Computed values

Q: What does r2SCAN give for MgPb2SSe2 [Cmc21]?
A: The conduction-band effective mass is 0.23 m_e.

Task: estimate the PBEsol result for MgHgSi2As4 [I-4].
Answer: conduction-band effective mass 0.07 m_e

Task: estimate the HISS+SOC result for CaB2Se4 [Cccm].
Answer: conduction-band effective mass 0.48 m_e

Q: What does PBEsol give for CsRbLi2Zn2S4 [C2]?
A: The conduction-band effective mass is 0.28 m_e.

Task: estimate the PBEsol+D3 result for NaAlSe2 [R-3m].
Answer: conduction-band effective mass 0.34 m_e

Task: estimate the PBEsol result for CdBe3Te4 [Pmm2].
Answer: conduction-band effective mass 0.48 m_e

Q: What does r2SCAN give for Cs2Na2OAt2 [I4/mmm]?
A: The conduction-band effective mass is 0.28 m_e.

Q: What does HSE06 give for Cs2ZnCl2Br2 [I4/mmm]?
A: The conduction-band effective mass is 0.47 m_e.

Task: estimate the PBEsol+U result for ZnGeN2 [R-3m].
Answer: conduction-band effective mass 0.36 m_e

Q: What does vdW-DF2 give for Na2PbOTe [P4/mmm]?
A: The conduction-band effective mass is 0.14 m_e.

Q: What does PBEsol give for As2SiO5 [Cmc21]?
A: The conduction-band effective mass is 0.82 m_e.

Q: What does r2SCAN+D3(BJ)-ATM give for Rb2AgRhH6 [P-3m1]?
A: The conduction-band effective mass is 0.77 m_e.

Task: estimate the HSE06 result for TiPdGe [F-43m].
Answer: conduction-band effective mass 0.90 m_e

Q: What does rev-vdW-DF2 give for Y3Tl3S3TeSe2 [Cm] (remark: doubtful)?
A: The conduction-band effective mass is 1.29 m_e.

Q: What does r2SCAN give for Mg4ZnO5 [Immm]?
A: The conduction-band effective mass is 0.36 m_e.

Task: estimate the r2SCAN+D3(BJ)-ATM result for MgHg2Zn2Te5 [R3m].
Answer: conduction-band effective mass 0.07 m_e